Relaxed structures from a DFT study of C on S's site in Zn4SeS3 (P-43m)

They can include metastable forms and reference structures, such as a clean host or a free molecule. Learned potentials proposed many of the starting structures, and made any amorphous part.

A periodic cell (CS17Se6Zn24, charge -2), relaxed in r2SCAN:
48
Lattice="-5.4591 -5.4591 5.4591 -5.4591 5.4591 5.4591 -5.4591 0 -10.9182" pbc="T T T"
Zn -6.839 -1.372 -9.523
S -8.156 0.007 -8.176
Zn -6.611 1.616 -7.098
Zn -9.488 -1.372 -6.836
Se -5.497 0.016 -5.48
S -8.149 2.704 -5.489
S -8.224 -2.754 -5.439
Zn -6.901 -1.386 -4.085
Zn -9.486 1.402 -4.088
Zn -9.764 -3.839 -3.84
Zn -12.05 -1.619 -3.84
S -13.608 -0.025 -2.757
C -10.914 -2.736 -2.734
S -5.478 -2.735 -2.734
S -8.227 -0.024 -2.716
S -2.727 -0.014 -2.733
S -10.918 2.718 -2.732
Zn -9.785 -1.617 -1.621
Zn -6.918 -4.061 -1.405
Zn -14.93 -1.385 -1.381
Zn -4.073 -1.412 -1.405
Zn -12.348 1.397 -1.378
Zn -6.886 1.381 -1.442
Zn -9.534 4.088 -1.405
S -8.226 -2.71 -0.021
Se -16.337 0.015 0.008
Se -10.895 -0.014 -0.025
Se -5.46 0.01 -0.001
S -8.189 2.727 -0.006
Zn -9.523 -4.07 1.366
Zn -12.346 -1.373 1.371
Zn -6.873 -1.429 1.379
Zn -9.539 1.39 1.387
Zn -3.998 1.397 1.397
Zn -6.844 4.046 1.396
S -10.921 -2.729 2.717
S -5.454 -2.728 2.732
S -13.677 0.011 2.706
S -8.187 -0.004 2.726
S -5.434 2.726 2.724
Zn -6.854 -4.067 4.087
Zn -9.504 -1.428 4.073
Zn -6.834 1.392 4.065
S -8.15 -2.706 5.472
Se -10.916 0.01 5.451
Se -5.478 -0.015 5.479
S -8.185 2.729 5.454
Zn -9.491 1.384 6.891

A periodic cell (CS17Se6Zn24, atomic moments summing to 1.3 μB), relaxed in r2SCAN with forces of up to 0.18 eV/Å left:
48
Lattice="-5.4591 -5.4591 5.4591 -5.4591 5.4591 5.4591 -5.4591 0 -10.9182" pbc="T T T"
Zn -6.867 -1.369 -9.493
S -8.203 0.037 -8.17
Zn -6.819 1.634 -7.076
Zn -9.522 -1.38 -6.83
Se -5.471 0.112 -5.59
S -8.175 -2.725 -5.45
S -8.201 2.736 -5.478
Se -10.905 -5.35 -5.337
Se -10.966 -0.108 -5.348
Zn -6.818 -1.339 -4.143
Zn -9.516 1.375 -4.074
Zn -9.558 -3.827 -3.847
Zn -12.28 -1.617 -3.83
S -8.178 -0.032 -2.759
C -10.919 -2.74 -2.74
S -13.655 -0.029 -2.712
S -2.729 0.009 -2.734
S -10.915 2.724 -2.734
S -5.468 2.723 -2.739
Zn -9.556 -1.62 -1.639
Zn -6.824 -4.063 -1.422
Zn -4.049 -1.422 -1.416
Zn -12.318 1.376 -1.393
Zn -6.867 1.381 -1.407
Zn -9.507 4.09 -1.429
Zn -15.017 -1.335 -1.329
Se -10.864 -0.108 -0.121
S -8.182 -2.741 -0.048
Se -5.46 -0.021 -0.011
S -8.199 2.728 -0.021
Zn -9.514 1.348 1.345
Zn -9.517 -4.056 1.371
Zn -12.31 -1.381 1.362
Zn -6.86 -1.42 1.386
Zn -4.091 1.399 1.405
Zn -6.865 4.039 1.411
S -5.448 -2.734 2.732
S -13.631 0.031 2.7
S -8.187 -0.018 2.727
S -10.899 2.732 2.659
S -5.473 2.73 2.789
Zn -6.858 -4.057 4.08
Zn -9.52 -1.417 4.068
Zn -6.858 1.349 4.109
S -8.19 -2.738 5.492
Se -10.917 -0.017 5.463
S -8.174 2.728 5.474
Zn -9.51 1.382 6.859

A periodic cell (CS17Se6Zn24, charge +2), relaxed in r2SCAN:
48
Lattice="-5.4591 -5.4591 5.4591 -5.4591 5.4591 5.4591 -5.4591 0 -10.9182" pbc="T T T"
Zn -6.61 1.321 -7.072
S -8.04 -2.649 -5.586
S -8.135 2.61 -5.632
Se -10.857 0.001 -5.493
Se -5.511 0.016 -5.274
Zn -9.361 -4.112 -4.599
Zn -9.433 1.371 -4.084
Zn -6.893 -1.403 -3.931
S -10.85 2.747 -2.81
S -8.289 -0.083 -2.671
S -2.693 -0.039 -2.68
S -5.51 2.681 -2.687
S -8.983 -4.601 -2.329
C -10.231 -3.438 -2.058
Zn -12.23 1.376 -1.532
Zn -9.534 -1.642 -1.415
Zn -4.071 -1.411 -1.391
Zn -6.946 1.332 -1.371
Zn -9.74 4.018 -1.26
Zn -6.874 -3.826 -1.244
Se -10.912 -0.042 -0.071
Se -5.455 0.009 -0.009
S -8.24 2.752 -0.04
S -8.156 -2.632 0.248
Zn -11.986 -1.823 1.011
Zn -9.522 1.38 1.387
Zn -4.068 1.407 1.371
Zn -6.891 4.049 1.38
Zn -9.445 -4.081 1.523
Zn -6.8 -1.277 1.51
S -5.417 -2.692 2.742
S -2.659 0.039 2.66
S -10.925 2.7 2.738
S -5.469 2.724 2.678
S -8.207 0.059 2.769
Zn -6.829 -4.027 4.002
Zn -9.582 -1.352 4.002
Zn -3.997 -1.345 3.977
Zn -4.042 3.995 3.976
Zn -6.845 1.445 4.051
S -8.23 -2.738 5.379
Se -11.01 0.003 5.404
Se -5.468 5.399 5.385
S -8.197 2.718 5.455
Zn -7.208 -1.062 6.466
Zn -9.602 1.425 6.795
Zn -6.875 4.027 6.837
S -8.228 0.031 8.152

A periodic cell (CS17Se6Zn24, charge +2, atomic moments summing to 1.2 μB), relaxed in r2SCAN with forces of up to 0.14 eV/Å left:
48
Lattice="-5.4591 -5.4591 5.4591 -5.4591 5.4591 5.4591 -5.4591 0 -10.9182" pbc="T T T"
S -8.064 0.089 -8.261
Zn -6.564 1.352 -6.98
S -8.11 -2.669 -5.574
S -8.129 2.62 -5.616
Se -10.848 0.009 -5.515
Se -5.513 -0.017 -5.276
Zn -9.672 -3.799 -4.417
Zn -9.464 1.377 -4.07
Zn -6.926 -1.433 -3.97
S -10.872 2.748 -2.786
S -8.297 -0.095 -2.69
S -2.706 -0.041 -2.694
S -5.518 2.679 -2.691
S -8.878 -4.737 -2.328
C -10.093 -3.526 -2.343
Zn -12.289 1.378 -1.504
Zn -9.539 -1.658 -1.432
Zn -4.074 -1.42 -1.397
Zn -6.944 1.317 -1.378
Zn -6.814 -3.843 -1.191
Zn -9.737 3.954 -1.203
Se -10.913 -0.062 -0.107
Se -5.451 0.007 -0.008
S -8.225 2.714 -0.007
S -8.183 -2.647 0.213
Zn -12.01 -1.783 1.04
Zn -9.534 1.343 1.394
Zn -4.057 1.415 1.378
Zn -6.882 4.043 1.398
Zn -9.47 -4.093 1.507
Zn -6.82 -1.284 1.493
S -5.419 -2.675 2.733
S -10.945 2.683 2.727
S -5.448 2.739 2.697
S -8.208 0.046 2.775
Zn -3.958 -1.32 3.948
Zn -6.819 -4.052 3.99
Zn -9.578 -1.375 4.003
Zn -6.842 1.454 4.043
S -8.223 -2.751 5.366
Se -10.974 -0.012 5.437
S -8.186 2.728 5.455
Zn -7.207 -1.057 6.43
Zn -9.577 1.442 6.818
Zn -6.849 4.067 6.81
S -8.215 0.019 8.134
Zn -9.487 -1.424 9.459
Se -10.9 -0.013 10.85

A periodic cell (CS17Se6Zn24, charge +4), relaxed in r2SCAN with forces of up to 0.43 eV/Å left:
48
Lattice="-5.4591 -5.4591 5.4591 -5.4591 5.4591 5.4591 -5.4591 0 -10.9182" pbc="T T T"
Zn -7.247 1.002 -6.586
S -8.018 -2.574 -5.655
Se -10.865 -0.051 -5.461
S -8.257 2.713 -5.511
Se -5.443 0.015 -5.426
Zn -9.498 -4.019 -5.042
Zn -9.515 1.358 -4.054
Zn -6.817 -1.376 -3.964
S -10.893 2.72 -2.807
S -8.163 0.03 -2.742
S -2.732 -0.036 -2.732
S -5.47 2.684 -2.722
S -9.045 -4.468 -2.594
C -9.495 -3.048 -2.162
Zn -12.281 1.357 -1.556
Zn -4.018 -1.407 -1.387
Zn -6.852 1.374 -1.376
Zn -9.405 -1.252 -1.333
Zn -6.485 -3.663 -0.977
Zn -9.861 3.634 -1.039
Se -10.939 0.018 -0.033
Se -5.463 -0.041 -0.034
S -8.179 2.66 0.042
S -8.166 -2.648 0.168
Zn -11.968 -1.816 1.015
Zn -4.142 1.425 1.317
Zn -6.891 4.052 1.421
Zn -9.467 -4.083 1.485
Zn -6.8 -1.27 1.519
Zn -9.483 1.332 1.468
S -2.769 0.022 2.603
S -5.471 -2.757 2.712
S -10.897 2.718 2.721
S -5.5 2.684 2.681
S -8.182 0.017 2.805
Zn -4.102 -1.365 3.904
Zn -4.11 3.995 3.918
Zn -6.902 -4.052 3.979
Zn -9.543 -1.4 3.998
Zn -6.83 1.413 4.094
S -8.24 -2.772 5.383
Se -5.563 5.336 5.353
Se -10.944 -0.073 5.45
S -8.195 2.693 5.467
Zn -7.229 -1.106 6.474
Zn -9.56 1.393 6.827
Zn -6.928 4 6.881
S -8.227 -0.012 8.169

A periodic cell (CS17Se6Zn24, charge -1, atomic moments summing to 0.6 μB), relaxed in r2SCAN:
48
Lattice="-5.4591 -5.4591 5.4591 -5.4591 5.4591 5.4591 -5.4591 0 -10.9182" pbc="T T T"
Zn -6.85 -1.347 -9.504
S -8.14 0.077 -8.16
Zn -6.717 1.75 -6.991
Zn -9.481 -1.347 -6.867
S -8.159 -2.722 -5.498
Se -5.495 0.074 -5.53
Se -10.88 -5.395 -5.409
Se -10.943 -0.085 -5.402
S -8.209 2.739 -5.436
Zn -6.862 -1.352 -4.103
Zn -9.516 1.356 -4.055
Zn -9.664 -3.716 -3.953
Zn -12.172 -1.733 -3.937
S -13.6 -0.077 -2.762
C -10.906 -2.726 -2.739
S -8.237 -0.074 -2.708
S -2.727 -0.01 -2.731
S -10.918 2.729 -2.734
S -5.485 2.723 -2.735
Zn -9.67 -1.731 -1.52
Zn -6.867 -4.071 -1.411
Zn -14.976 -1.36 -1.372
Zn -4.066 -1.417 -1.402
Zn -12.314 1.348 -1.413
Zn -6.903 1.366 -1.429
Zn -9.524 4.112 -1.426
Se -10.883 -0.079 -0.059
S -8.171 -2.75 0.017
Se -5.466 -0.001 -0.008
S -8.199 2.738 -0.021
Zn -9.528 -4.076 1.387
Zn -6.849 -1.41 1.4
Zn -12.351 -1.345 1.4
Zn -9.53 1.366 1.352
Zn -4.05 1.386 1.403
Zn -6.852 4.042 1.396
S -5.43 -2.735 2.726
S -8.187 0 2.729
S -13.694 0.079 2.688
S -10.915 2.723 2.693
S -5.463 2.718 2.755
Zn -6.846 -4.073 4.068
Zn -9.529 -1.41 4.056
Zn -6.841 1.361 4.109
S -8.204 -2.748 5.437
Se -10.91 0 5.461
S -8.175 2.737 5.471
Zn -9.473 1.366 6.88

A periodic cell (CS17Se6Zn24, charge +1, atomic moments summing to 0.6 μB), relaxed in r2SCAN with forces of up to 0.14 eV/Å left:
48
Lattice="-5.4591 -5.4591 5.4591 -5.4591 5.4591 5.4591 -5.4591 0 -10.9182" pbc="T T T"
S -8.108 0.047 -8.241
Zn -6.481 1.31 -7.108
Zn -9.434 -1.347 -6.932
S -8.121 2.605 -5.642
S -8.122 -2.691 -5.545
Se -10.856 0.015 -5.489
Se -5.547 -0.027 -5.267
Zn -9.679 -3.807 -4.334
Zn -9.437 1.407 -4.069
Zn -6.914 -1.445 -3.954
S -10.871 2.755 -2.775
S -8.261 -0.057 -2.693
S -2.717 -0.037 -2.703
S -5.511 2.704 -2.701
S -8.862 -4.768 -2.297
C -10.133 -3.492 -2.307
Zn -9.487 -1.724 -1.549
Zn -12.261 1.384 -1.473
Zn -4.078 -1.418 -1.396
Zn -6.941 1.347 -1.382
Zn -9.682 4.09 -1.282
Zn -6.895 -3.905 -1.247
Se -10.865 -0.082 -0.142
Se -5.455 0.018 -0.007
S -8.241 2.745 -0.03
S -8.162 -2.641 0.218
Zn -12.002 -1.78 0.998
Zn -9.558 1.365 1.363
Zn -4.058 1.401 1.398
Zn -6.889 4.038 1.387
Zn -9.484 -4.092 1.464
Zn -6.821 -1.291 1.49
S -5.458 2.736 2.705
S -5.436 -2.683 2.752
S -8.213 0.063 2.759
S -10.94 2.674 2.754
Zn -6.835 -4.067 4.006
Zn -9.573 -1.359 4.004
Zn -4.033 4.027 4.029
Zn -6.854 1.448 4.054
S -8.223 -2.741 5.389
Se -10.975 -0.007 5.439
S -8.194 2.725 5.467
Zn -7.194 -1.065 6.483
Zn -9.591 1.438 6.831
Zn -6.851 4.062 6.828
S -8.221 0.031 8.162
Se -10.903 -0.01 10.871

A periodic cell (CS17Se6Zn24, charge +4), relaxed in r2SCAN with forces of up to 0.11 eV/Å left:
48
Lattice="-5.4591 -5.4591 5.4591 -5.4591 5.4591 5.4591 -5.4591 0 -10.9182" pbc="T T T"
Zn -7.37 1.298 -6.837
Se -5.061 0.947 -6.153
S -8.19 -2.662 -5.589
S -8.334 2.799 -5.515
Zn -9.153 -4.4 -4.502
Zn -9.68 1.482 -4.135
Zn -7.129 -1.644 -3.874
Zn -4.067 1.206 -3.721
S -8.2 0.1 -2.901
S -5.499 2.676 -2.789
S -10.966 2.823 -2.749
S -2.727 -0.17 -2.626
Zn -9.52 -1.198 -1.622
Zn -9.364 4.01 -1.641
Zn -12.318 1.419 -1.512
Zn -6.92 1.441 -1.409
Zn -4.112 -1.477 -1.314
C -9.395 -3.015 -0.902
Se -10.939 -0.019 -0.15
Se -5.557 -0.007 -0.078
S -8.27 2.781 -0.067
Se -0.096 0.044 0.009
S -8.069 -3.084 0.165
Zn -12.22 -1.524 1.216
Zn -9.558 1.387 1.273
Zn -1.467 -1.405 1.353
Zn -4.205 1.4 1.352
Zn -6.908 4.021 1.362
Zn -6.838 -1.203 1.49
S -13.492 -0.072 2.556
S -2.879 -0.059 2.634
S -10.912 2.754 2.638
S -5.6 -2.735 2.673
S -8.317 0.026 2.697
S -5.557 2.693 2.696
Zn -12.09 1.213 3.847
Zn -6.924 -4.05 4.031
Zn -9.602 -1.421 3.997
Zn -4.227 -1.424 3.98
Zn -6.947 1.4 4.033
Zn -4.254 4.086 3.982
S -8.309 -2.786 5.397
Se -5.532 -0.03 5.449
Se -10.936 -0.047 5.466
S -8.238 2.684 5.484
Zn -7.354 -1.074 6.501
Zn -9.609 1.437 6.856
S -8.306 0.038 8.215

A periodic cell (CS17Se6Zn24, charge +2, atomic moments summing to 1.2 μB), relaxed in r2SCAN:
48
Lattice="-5.4591 -5.4591 5.4591 -5.4591 5.4591 5.4591 -5.4591 0 -10.9182" pbc="T T T"
Zn -6.87 -1.371 -9.427
S -8.156 0.086 -8.161
Zn -9.474 -1.337 -6.892
Zn -6.97 1.715 -6.895
Zn -9.669 3.863 -6.666
Se -5.555 0.147 -5.576
S -8.147 -2.707 -5.497
Se -10.919 -0.063 -5.425
S -8.319 2.661 -5.222
Zn -9.144 -4.387 -4.382
Zn -6.819 -1.327 -4.086
Zn -4.122 1.371 -4.07
Zn -9.608 1.294 -3.903
S -2.757 -0.016 -2.781
S -5.467 -2.668 -2.722
S -8.214 -0.066 -2.68
S -10.957 2.719 -2.676
S -5.471 2.674 -2.682
C -12.157 -1.923 -2.375
S -13.222 -0.58 -2.316
Zn -6.834 -4.034 -1.414
Zn -4.06 -1.345 -1.398
Zn -6.895 1.389 -1.36
Zn -12.16 1.397 -1.264
Zn -9.589 4.09 -1.342
Zn -9.339 -1.194 -1.078
S -8.174 -2.781 0.046
Se -5.491 -0.02 0.02
Se -0.045 0.03 0.018
S -8.221 2.748 0.002
Se -10.906 -0.012 0.211
Zn -6.881 -1.382 1.434
Zn -4.097 1.355 1.415
Zn -6.879 4.038 1.414
Zn -12.352 -1.487 1.52
Zn -9.48 1.469 1.487
S -5.482 2.698 2.74
S -5.449 -2.706 2.765
S -13.651 -0.005 2.794
S -8.19 0.004 2.762
Zn -6.889 -4.109 3.962
Zn -9.542 -1.396 4.018
Zn -6.859 1.358 4.072
S -8.281 -2.853 5.343
Se -10.915 -0.026 5.469
S -8.128 2.782 5.451
Zn -6.768 -1.716 6.525
Zn -9.796 1.741 6.54

A periodic cell (CS17Se6Zn24, charge +3, atomic moments summing to 0.6 μB), relaxed in r2SCAN:
48
Lattice="-5.4591 -5.4591 5.4591 -5.4591 5.4591 5.4591 -5.4591 0 -10.9182" pbc="T T T"
Zn -7.333 1.211 -6.757
Se -5.058 0.802 -6.12
S -8.204 -2.639 -5.573
S -8.312 2.782 -5.515
Zn -9.128 -4.374 -4.431
Zn -9.659 1.484 -4.112
Zn -7.147 -1.638 -3.828
Zn -4.04 1.231 -3.811
S -8.226 0.091 -2.857
S -5.454 -2.701 -2.799
S -5.48 2.662 -2.798
S -10.948 2.834 -2.747
S -2.721 -0.143 -2.647
Zn -9.614 -1.233 -1.625
Zn -9.425 4.144 -1.586
Zn -12.314 1.456 -1.5
Zn -6.924 1.456 -1.413
Zn -4.118 -1.431 -1.329
C -9.44 -3.08 -1.049
Se -10.946 0.026 -0.134
Se -5.575 -0.003 -0.06
S -8.27 2.809 -0.081
S -8.067 -3.101 0.071
Zn -12.198 -1.517 1.221
Zn -9.55 1.425 1.281
Zn -1.46 -1.407 1.356
Zn -6.955 -1.31 1.375
Zn -4.203 1.398 1.356
Zn -6.897 4.031 1.354
S -13.436 -0.074 2.568
S -2.882 -0.062 2.647
S -5.61 -2.731 2.651
S -8.298 0.025 2.672
S -5.545 2.701 2.705
Zn -12.108 1.247 3.942
Zn -6.903 -4.06 4.022
Zn -9.567 -1.446 3.967
Zn -4.257 -1.418 3.974
Zn -6.949 1.395 4.02
Zn -4.234 4.083 4.003
S -8.288 -2.796 5.404
Se -5.526 -5.398 5.49
Se -10.871 -0.093 5.458
Se -5.543 -0.02 5.461
S -8.24 2.701 5.468
Zn -7.377 -1.065 6.502
Zn -9.612 1.438 6.844
S -8.301 0.053 8.223

A periodic cell (CS35Se12Zn48, charge -2), relaxed in r2SCAN:
96
Lattice="5.4591 10.9182 5.4591 5.4591 5.4591 -10.9182 -5.4591 10.9182 -5.4591" pbc="T T T"
Zn 1.148 17.999 -14.757
S 2.701 16.398 -13.666
S 2.731 10.925 -13.639
S 0.008 13.655 -13.644
Zn 1.407 15.019 -12.307
Zn 3.994 17.787 -12.315
Zn 4.032 23.23 -12.338
S 2.764 8.205 -10.896
Se 0.009 10.924 -10.925
Se 5.426 10.901 -10.894
S 2.724 13.65 -10.919
Se -0.035 16.398 -10.939
Se 5.449 16.395 -10.923
S 2.699 19.139 -10.927
Se 5.454 21.852 -10.915
Zn 1.394 17.772 -9.564
Zn 1.419 12.304 -9.499
Zn -1.384 14.999 -9.52
Zn 4.056 14.973 -9.526
Zn 6.86 17.775 -9.51
Zn 4.039 20.424 -9.537
Zn 4.316 9.307 -9.288
S 2.758 5.474 -8.169
S 0.019 8.191 -8.189
C 5.46 8.187 -8.186
S -2.716 10.921 -8.184
S 2.755 10.911 -8.21
S 8.161 10.913 -8.168
S -0.005 13.644 -8.185
S 5.449 13.639 -8.195
S 2.72 16.377 -8.195
S 8.19 16.379 -8.184
S 5.463 19.118 -8.186
S 2.728 21.847 -8.189
Zn 4.309 7.079 -7.083
Zn 6.6 9.306 -7.08
Zn 1.454 9.528 -6.857
Zn 1.384 14.979 -6.863
Zn 6.844 14.966 -6.87
Zn 4.054 17.776 -6.878
Zn 1.391 20.437 -6.872
Zn 4.066 23.249 -6.86
Zn -1.417 12.346 -6.818
Zn 4.048 12.283 -6.849
Zn 9.524 17.774 -6.817
Zn 6.895 20.413 -6.828
S 2.729 2.737 -5.454
S -2.718 8.198 -5.456
S 2.758 8.177 -5.477
Se 0.007 10.917 -5.467
Se 5.483 10.905 -5.478
S 2.721 13.658 -5.455
S 8.191 13.662 -5.459
Se -0.013 16.387 -5.458
Se 5.462 16.39 -5.462
S 2.732 19.114 -5.462
Se 0.007 5.463 -5.449
Se -5.426 10.94 -5.437
S -2.76 13.639 -5.439
Zn 1.431 6.89 -4.078
Zn 4.05 9.536 -4.102
Zn 1.375 12.335 -4.055
Zn 6.844 12.315 -4.083
Zn -1.457 14.992 -4.059
Zn 4.059 14.985 -4.067
Zn 9.525 15.014 -4.059
Zn 1.399 17.78 -4.059
Zn 6.914 17.77 -4.062
Zn 4.082 20.44 -4.055
Zn -1.409 9.558 -4.036
S 0.004 2.732 -2.721
S 2.724 5.467 -2.73
S 0.001 8.196 -2.736
S 5.459 8.2 -2.744
S 2.716 10.932 -2.734
S -0.023 13.661 -2.723
S 5.459 13.661 -2.727
S 2.733 16.386 -2.722
S 0.002 19.116 -2.731
Zn 1.404 4.076 -1.359
Zn -1.376 6.86 -1.379
Zn 4.056 6.872 -1.419
Zn 1.387 9.524 -1.405
Zn 4.047 12.329 -1.413
Zn 1.38 14.98 -1.402
Zn 6.883 15.009 -1.413
Zn 4.08 17.791 -1.392
Zn 1.392 20.456 -1.383
S 2.725 8.196 -0.007
Se 5.458 10.933 -0.003
S 2.728 13.658 0.004
Zn 1.4 6.822 1.39
Zn 4.054 9.524 1.395
Zn 6.867 12.325 1.413
Zn 4.068 14.985 1.417
Zn 1.408 17.786 1.407

A periodic cell (CS35Se12Zn48, atomic moments summing to 1.3 μB), relaxed in r2SCAN:
96
Lattice="5.4591 10.9182 5.4591 5.4591 5.4591 -10.9182 -5.4591 10.9182 -5.4591" pbc="T T T"
Zn 1.355 17.993 -14.756
S 2.735 10.927 -13.629
S 0.001 13.671 -13.641
S 2.733 16.42 -13.638
Zn 4.07 12.283 -12.256
Zn 1.403 15.018 -12.31
Zn 4.045 23.235 -12.314
Se -0.05 16.484 -11.029
S 2.731 19.109 -10.951
S 2.728 8.198 -10.887
Se -0.012 10.94 -10.919
S 2.725 13.664 -10.916
Se 5.497 5.568 -10.807
Se 5.424 10.833 -10.814
Zn -1.397 15.033 -9.568
Zn 1.382 17.781 -9.567
Zn 1.405 12.322 -9.512
Zn 4.065 14.985 -9.52
Zn 4.049 20.439 -9.539
Zn 6.862 23.247 -9.498
Zn 4.098 9.315 -9.305
S 2.722 5.506 -8.201
C 5.46 8.213 -8.2
S -2.741 10.947 -8.167
S 2.723 10.901 -8.192
S 5.459 13.639 -8.198
S -0.012 13.688 -8.21
S 2.711 16.393 -8.216
S 8.21 16.394 -8.165
S 5.46 19.126 -8.189
S 2.717 21.837 -8.203
Zn 4.102 7.084 -7.084
Zn 6.82 9.301 -7.073
Zn 1.365 9.544 -6.854
Zn 4.068 12.286 -6.867
Zn 1.404 14.989 -6.868
Zn 6.847 14.982 -6.875
Zn 4.038 17.792 -6.882
Zn 1.385 20.435 -6.87
Zn 4.044 23.248 -6.881
Zn -1.408 12.357 -6.847
Zn 9.533 17.792 -6.818
Zn 6.861 20.446 -6.832
Se 5.508 10.829 -5.566
S 2.725 2.753 -5.475
S 2.727 8.201 -5.505
S 2.734 13.638 -5.479
S 8.196 13.676 -5.465
Se 0.024 16.407 -5.461
Se 5.43 16.38 -5.483
S 2.726 19.125 -5.46
S -2.731 8.213 -5.436
Se -0.017 10.95 -5.445
S -2.734 13.669 -5.418
Zn 1.412 6.862 -4.081
Zn 4.061 9.53 -4.11
Zn 1.41 12.33 -4.051
Zn 6.866 12.286 -4.125
Zn -1.367 15.004 -4.065
Zn 4.048 14.973 -4.073
Zn 9.522 15.016 -4.052
Zn 6.819 17.777 -4.083
Zn 4.047 20.466 -4.052
Zn -1.398 9.541 -4.036
Zn 1.399 17.81 -4.038
S 5.453 8.198 -2.755
S 5.472 13.631 -2.773
S 0.007 2.75 -2.711
S 2.731 5.472 -2.727
S -0.002 8.168 -2.714
S 2.745 10.915 -2.747
S 0.015 13.664 -2.72
S -2.725 16.354 -2.725
S 2.738 16.393 -2.734
S 0.002 19.146 -2.689
S 5.442 19.126 -2.735
Zn 1.402 4.082 -1.366
Zn 4.069 6.878 -1.404
Zn 1.411 9.51 -1.413
Zn -1.362 12.313 -1.381
Zn 4.065 12.33 -1.415
Zn 1.415 14.997 -1.395
Zn 6.854 14.987 -1.428
Zn 4.052 17.806 -1.393
Zn 1.392 20.495 -1.337
S 2.735 8.19 0.014
Se 0.037 10.916 0.014
Se 5.465 10.94 -0.003
S 2.744 13.658 0.003
Se 0.006 16.389 0.004
Se 5.457 16.386 -0.013
Zn 1.406 6.834 1.399
Zn 4.068 9.539 1.408
Zn 1.42 12.33 1.42
Zn 6.859 12.345 1.406
Zn 4.066 14.993 1.411

A periodic cell (CS35Se12Zn48, charge +2, atomic moments summing to 1.2 μB), relaxed in r2SCAN with forces of up to 0.11 eV/Å left:
96
Lattice="5.4591 10.9182 5.4591 5.4591 5.4591 -10.9182 -5.4591 10.9182 -5.4591" pbc="T T T"
S -0.013 13.713 -13.661
S 2.04 17.11 -13.249
C 0.825 18.331 -13.22
Zn 4.019 23.218 -12.316
Zn 1.193 14.932 -12.127
Zn 4.101 18.025 -12.14
Se 5.462 10.944 -10.913
Se -0.002 10.964 -10.937
S 2.736 13.689 -10.944
Se 5.45 21.865 -10.907
Se -0.053 16.381 -10.704
S 2.741 19.193 -10.708
Zn 3.655 9.871 -9.861
Zn 6.85 12.337 -9.469
Zn 1.344 12.4 -9.525
Zn 4.051 15.016 -9.496
Zn 6.837 23.257 -9.498
Zn -1.503 14.952 -9.427
Zn 1.412 17.799 -9.382
Zn 4.088 20.551 -9.401
S 2.809 5.549 -8.178
S -0.026 8.224 -8.199
S 8.119 10.856 -8.165
S 2.676 10.988 -8.174
S 5.443 13.673 -8.183
S 8.135 16.39 -8.237
S 5.454 19.111 -8.186
S 2.702 21.91 -8.152
S -0.025 13.671 -8.15
S 2.746 16.375 -8.126
Zn 4.289 6.842 -6.876
Zn 6.867 9.315 -6.865
Zn 1.391 9.513 -6.881
Zn -1.436 12.305 -6.895
Zn 6.849 15.008 -6.858
Zn 6.817 20.467 -6.906
Zn 4.089 12.336 -6.839
Zn 1.394 14.988 -6.813
Zn 4.08 17.791 -6.82
Zn 1.394 20.478 -6.843
Zn 4.04 23.296 -6.85
S 2.82 8.197 -5.571
S 2.705 2.773 -5.456
Se 5.48 10.844 -5.546
Se -0.007 10.954 -5.457
S -2.724 13.747 -5.541
S 8.167 13.66 -5.474
Se -0.014 16.409 -5.456
Se 10.838 16.417 -5.532
S 2.721 19.132 -5.467
S 8.139 19.094 -5.501
S 2.717 13.626 -5.446
Se 5.47 16.387 -5.427
Zn -1.084 9.145 -4.409
Zn -4.265 12.578 -4.397
Zn 1.48 6.85 -4.165
Zn 4.065 9.528 -4.085
Zn 6.832 12.306 -4.102
Zn -1.404 15.032 -4.051
Zn 4.045 14.972 -4.072
Zn 9.466 15.006 -4.084
Zn 1.383 17.82 -4.07
Zn 4.049 20.462 -4.099
Zn 1.409 12.321 -4.016
Zn 6.838 17.793 -4.021
S 5.475 13.668 -2.756
S 2.698 16.38 -2.77
S 2.705 21.854 -2.763
S 2.697 5.52 -2.713
S 0.058 8.156 -2.749
S 5.435 8.234 -2.697
S 2.751 10.925 -2.738
S -0.024 13.677 -2.734
S -0.046 19.11 -2.73
Zn 1.352 4.108 -1.478
Zn 4.03 17.754 -1.475
Zn 1.368 20.472 -1.46
Zn -1.413 6.871 -1.439
Zn 4.049 6.902 -1.38
Zn 1.421 9.557 -1.41
Zn 4.075 12.355 -1.411
Zn 1.397 15.017 -1.398
Zn 6.882 15.022 -1.437
Se -0.053 10.927 -0.055
Se 5.457 16.412 -0.051
S 2.682 19.1 -0.053
S 2.682 8.194 0.01
Se 5.425 10.931 0.003
S 2.712 13.665 -0.028
Zn 4.046 15.008 1.34
Zn 4.029 9.519 1.386
Zn 1.364 12.337 1.354
Zn 6.826 12.333 1.363
S 5.432 13.687 2.683
S 2.727 16.395 2.707
Zn 4.004 12.349 3.938
